Simulation summary

Task: estimate the PBEsol on rescaled r2SCAN geometries result for O at an interstitial site (Oᵢ) in ZrN (zirconium nitride) [#225] (most stable site, O next to 4 Zr and 4 N, O taken from H2O with release of H2) (remark: not checked against measurements).
Answer: solution energy without ZPE correction 2.27 eV and dissolution energy with r2SCAN zero-point correction 2.09 eV

Q: What does rev-vdW-DF2 give for the band of the O-H stretch of hydrogen-bonded OH bonded to Si (one mode per cell) at the reacting site after the step O-H* + Hf(NEt2)4 → O-Hf(NEt2)3* + HNEt2 on α-cristobalite SiO₂(101) slab bearing 4.9 single silanols (≡Si-OH) per square nanometer of surface (1.6 nm² cell) (remark: such values missed their lab check in r2SCAN+rVV10; the product may have lower forms)?
A: The harmonic wavenumber is 2482 cm⁻¹.

Q: What does LC-ωPBE-D3(BJ)/SMD//B3LYP-D4 with no outer waters give for the aqueous conversion of [Cu(C3H5O3)(H2O)2] (distorted T-shaped, singlet, ligand bound by 1 carboxyl O, protonated at alcohol O) to [Cu(C3H5O3)(H2O)] (linear, singlet, ligand bound by 1 carboxyl O, protonated at alcohol O) (balanced by liquid water; ligand, in any protonation state: L-lactate) (remark: not checked against measurements)?
A: The Gibbs energy change under standard-state conditions at 25 °C is -8.2 kJ/mol.

Task: estimate the LAK on r2SCAN geometries result for a Zn atom (bonded to 4 O; to 5 O without the defect; 2.72 Å from the defect) at an O vacancy with one H 3.5 Å away (charge -1; as H on metal; the missing O was bonded to 1 In and 3 Zn; the metals nearest to the vacant site are In at 1.6 Å, Zn at 1.9 Å, Zn at 2.6 Å, Zn at 2.6 Å and Zn at 3.0 Å) in a-InZnO (In:Zn = 1:5) (remark: such values missed their lab check; a learned potential made the glass; metals trap two of the electrons, and in HSE06 such forms are almost never as stable as charge +1; includes a lasting rearrangement of the glass).
Answer: ⁶⁷Zn C_Q -21.5 MHz

Task: estimate the HSE06 hybrid DFT result for the complex formed by a substitutional B impurity at the Al site and a native N interstitial (B_Al–Nᵢ) in wurtzite AlN [#186] (charge 0, spin 1/2, about Cs symmetry, nucleus: Al with 4 N at 1.86 to 1.88 Å, 2.93 Å from the atom with the most spin) (remark: the isotropic part lacks core polarization).
Answer: aluminum-27 A-tensor principal value closest to zero -9.29 MHz, intermediate-magnitude principal value of the ²⁷Al hyperfine tensor -10.8 MHz and largest-magnitude principal component of A(²⁷Al) -10.8 MHz

Q: What does HSE06 hybrid DFT give for a substitutional Ge impurity at the P site (Ge_P) in GaAl₃P₄ (gallium aluminum phosphide) [#215] (an ordered alloy) (remark: not checked against measurements)?
A: The emission bandwidth at 300 K for electron capture by a center of charge 0 is 0.35 eV.

Task: estimate the HSE06 hybrid DFT result for Sb on Zn's site in wurtzite ZnO [P63mc] (net spin 1 μB at charge +2 and 0 μB at charge +1) (remark: one charge is never the lowest (negative U); such energies were too low in their lab check).
Answer: vertical photoluminescence energy for electron capture at charge +2 0.41 eV, vertical photoionisation energy for electron release from charge state +1 2.07 eV, vertical emission energy for radiative hole capture at charge state +1 0.48 eV and E_abs for hole photoemission to the valence band from q = +2 (vertical) 2.14 eV

Q: What does rev-vdW-DF2//r2SCAN+rVV10 give for the ligand transfer F* + Al(CH3)3 → CH3* + AlF(CH3)2, which hands CH3 to a top La atom (originally bonded to 9 F; already with 2 CH3 in place of as many F) on LaF3(0001) (1.33 nm² cell) (remark: r2SCAN+rVV10 missed its lab check on barriers; a higher saddle may lie on the way; the barrier may be largely the molecule's release from another site; the ligand ends on another atom)?
A: The overall barrier height with desorption, max(Ej − Ei) for state j after state i is 2.11 eV.

Q: What does r2SCAN meta-GGA give for B bound to the C vacancy in ZrC (zirconium carbide) [#225] (remark: not checked against measurements)?
A: The log10 of the vacancy concentration per host atom required to trap 50% of the B at 100 °C is -32.2, the log10 of the vacancy concentration per host atom required to trap 50% of the B at 400 °C is -17.6 and the log10 of the vacancy concentration per host atom required to trap 50% of the B at 800 °C is -10.9.

Task: estimate the ωB97M-V/SMD//B3LYP-D4 with no outer waters result for [Sc(NO₃)(OH)(H₂O)₄]+ in water (distorted pentagonal bipyramidal, singlet, ligand bound by 2 O; ligand, in any protonation state: nitrate).
Answer: IAO charge on Sc 1.40 e, IAO fragment charge of the NO₃ ligand -0.65 e, average H2O ligand charge (IAO) 0.18 e, sum of IAO atomic charges over the OH ligand -0.47 e and q_IAO(most positive H) 0.441 e

Q: What does RPBE//rev-vdW-DF2 give for H₂ adsorbed on the mixed aluminum/rhodium-terminated (110) face of RhAl already covered with 6.9 chlorine atoms per square nanometer (1.01 nm² cell) (remark: the same calculation in rev-vdW-DF2 missed its lab check on clean surfaces; it may split as it lands)?
A: The weakening of adsorption relative to the clean surface (positive if weaker) is 0.16 eV.

Task: estimate the r2SCAN+rVV10 result for the •Si≡C3 defect near the SiO₂/4H-SiC(11̄00) interface (0.2 Å into the 4H-SiC from interface 1, total charge 0, reaction: Si• + HF → Si-F + H) (remark: one path at one site in one model; the released atom ends up bonded, not free; the products have a lower arrangement; not checked against measurements).
Answer: reaction energy -0.02 eV

Task: estimate the transition-state theory on r2SCAN+rVV10 result for the reaction Si-O + NH3 → Si-NH2 + H-O of one molecule with one Si-O bond in Si₄₄O₆₆ model of amorphous SiOₓ with x = 1.5 (at one 1.64 Å bond picked for a low transition state, with the attacked Si bonded to 3 O and 1 Si, and the leaving O to 2 Si at an angle of 141° to the bond) (remark: not checked against measurements; the glass is a bond-switching model; no tunnelling or back reaction).
Answer: log10 of the frequency factor in s⁻¹ at 25 °C, zero-point term included 15.0, log10 of the first-order rate constant in s⁻¹ at 400 °C for a molecule adjacent to the bond 5.9, common logarithm of the rate per bond in s⁻¹ at sorption equilibrium with 1 bar of gas at 400 °C 1.0, log10 of the frequency factor in s⁻¹ at 400 °C, zero-point term included 13.7, log10 of the first-order rate constant in s⁻¹ at 900 °C for a molecule adjacent to the bond 8.9 and common logarithm of the rate per bond in s⁻¹ at sorption equilibrium with 1 bar of gas at 900 °C 2.9

Task: estimate the r2SCAN meta-GGA result for Be [#194] (in tension along [2-1-10], other stresses relaxed) (remark: this method missed its lab check).
Answer: theoretical tensile strength, taken at the first true-stress peak 21.7 GPa and ideal strength to Young's modulus ratio 0.067

Q: What does r2SCAN+rVV10 give for a free-standing Hf₀.₅Zr₀.₅O₂ slab (parent phase: polar orthorhombic Pca21, orientation: (101), cation layers: 8) (polar axis c, Hf and Zr in alternate planes, with 1 HCl taken up on each face per 37 Å² cell) (remark: not checked against measurements; it may have no barrier to the lower form; only metastable)?
A: The mean cation Bader charge QB in cation layer 7 from the positively polarised surface is 2.66 e and the mean cation Bader charge QB in cation layer 8 from the positively polarised surface is 2.62 e.

Task: estimate the HSE06 ΔSCF on r2SCAN geometries result for an O atom (neighbours Ga at 1.85 Å (which has 4 O), Ga at 1.95 Å (4 O), In at 2.19 Å (6 O), Zn at 2.29 Å (4 O)) in amorphous indium gallium zinc oxide with an atomic ratio of In:Ga:Zn = 2:1:1 (defect-free, quenched sample 8) (remark: not checked against measurements; a learned potential made the glass).
Answer: O 1s chemical shift in binding energy, referenced to the average of all O sites in the defect-free film 1.03 eV

Task: estimate the LAK on r2SCAN geometries result for a Zn atom (bonded to 4 O; 3.47 Å from the defect) at interstitial H (charge +1; as a hydroxyl; nearest metals In at 2.6 Å, Zn at 2.7 Å, In at 2.8 Å, Zn at 2.9 Å and In at 3.0 Å) in amorphous indium gallium zinc oxide with an atomic ratio of In:Ga:Zn = 1:2:1 (remark: such values missed their lab check; a learned potential made the glass).
Answer: ⁶⁷Zn C_Q -25.1 MHz

Task: estimate the RPBE//r2SCAN+rVV10 result for the etch step (*GeH)(*Si)2Si(OH) + H2O(g) → (*Si)2Si(OH)2 + *GeH2 (H2O breaking the Si-Ge dimer bond) on Si₀.₅Ge₀.₅(100) surface whose Si–Ge dimers bear OH on the Si end and H on the Ge end, on alternate sides of the row (at a site where one Si atom starts bonded to O at 1.66, Si at 2.35, Si at 2.37, Ge at 2.47 Å, 1.22 nm² cell) (remark: not checked against measurements; one random arrangement of the alloy).
Answer: E_ads before reaction (negative = bound) -0.18 eV and reaction energy ΔEr from the isolated reactants to the product -0.34 eV

Task: estimate the transition-state theory with Eckart tunneling on CCSD(T)//ωB97X-D3(BJ) result for the gas-phase addition reaction of OsO₄ with CH₃OH giving OsO₃(CH₃O)(OH) (remark: not checked against measurements; may be far slower at low pressure; its basis overbinds saddles with such heavy atoms, so the barrier is probably too low).
Answer: log₁₀ of the second-order rate constant (cm³ molecule⁻¹ s⁻¹) in the infinite-pressure limit at 100 °C -27.2, log₁₀ of the second-order rate constant (cm³ molecule⁻¹ s⁻¹) in the infinite-pressure limit at 200 °C -24.4, log₁₀ of the second-order rate constant (cm³ molecule⁻¹ s⁻¹) in the infinite-pressure limit at 300 °C -22.5 and log₁₀ of the second-order rate constant (cm³ molecule⁻¹ s⁻¹) in the infinite-pressure limit at 400 °C -21.1

Q: What does LAK ΔSCF on r2SCAN geometries give for a Hf atom (bonded to 5 O at 2.03 to 2.12 Å and 2 Pt at 2.95 to 3.15 Å; 4.2 Å from the defect's centre; 2.7 Å into the amorphous HfO2 from the electrode's outer plane) at H on O's site (1.9 Å into the amorphous HfO2 from the electrode's outer plane) in a stack of amorphous HfO₂ layer contacted on both sides by Pt(111) (remark: atoms' shifts narrowly missed their lab check; one small model of the interface; the stack has a lower, rebuilt form; includes a wider rearrangement of the stack; atoms move off their sites; the shift's zero is unsure by a few tenths of an eV; the frozen core made Hf's shifts 21% too large in test molecules)?
A: The ΔBE(Hf 4f) vs. the defect-free a-HfO₂ average at 3–5.5 Å from the metal is -0.38 eV.

Q: What does r2SCAN on HSE06 geometries give for a substitutional Ir impurity at the Ti site (Ir_Ti) in tetragonal SrTiO₃ [#140] (charge +1, spin 1, about C1 symmetry, nucleus: Sr with 12 O at 2.64 to 2.87 Å, 3.4 Å from the atom with the most spin) (remark: some of the distortion may be the host's own)?
A: The local spin population from Voronoi analysis is 0.002 electrons.

Q: What does r2SCAN with semicore states give for an O atom (bonded to 2 Ga and 1 Zn at 1.83 to 2.07 Å) in amorphous Ga-Zn oxide (Ga:Zn = 1:1) (defect-free, quenched sample 6) (remark: such values missed their lab check; a learned potential made the glass)?
A: The electric quadrupole coupling constant C_Q of the O-17 nucleus is 4.99 MHz.

Task: estimate the r2SCAN with a full core hole result for an O atom (neighbours Zn at 1.98 Å (which has 4 O), Zn at 2.00 Å (4 O), Zn at 2.16 Å (4 O), In at 2.20 Å (5 O); 1.61 Å from the defect) at an O vacancy (charge +2; the missing O was bonded to 1 In and 3 Zn; nearest metals Zn at 1.8 Å, Zn at 2.0 Å, In at 2.7 Å, Zn at 2.7 Å and In at 3.3 Å) in a-InZnO (In:Zn = 2:1) (1 eV broadening, energy scale calibrated to ZnO's measured peak) (remark: such values missed their lab check; a learned potential made the glass).
Answer: rising-edge energy at 0.25 Mb in the O K-edge absorption spectrum 531.82 eV, center of gravity of the O K-edge absorption from 528 to 548 eV 538.09 eV, O K-edge XANES peak energy (peak 1 of 2) 534.1 eV and O K-edge absorption peak energy (2nd of 2 peaks) 537.2 eV

Task: estimate the DFT (PBEsol) result for a single Pd adatom at a B step (with a triangular microfacet) of Zn(0001) (remark: the same calculation in r2SCAN+rVV10 missed its lab check on metal adatoms; the adatom is metastable, as it's lower once it enters or rearranges the surface).
Answer: energy change on adsorbing a free atom at the step's foot (negative if bound) -4.584 eV